Simulation summary

Ti₂VSiP₅ in P2₁2₁2₁, No. 19 | r2SCAN+rVV10 | energy of formation -0.78 eV per atom
Ni₂IrO₅ in P1̄, No. 2 | r2SCAN+U | energy of formation -1.00 eV per atom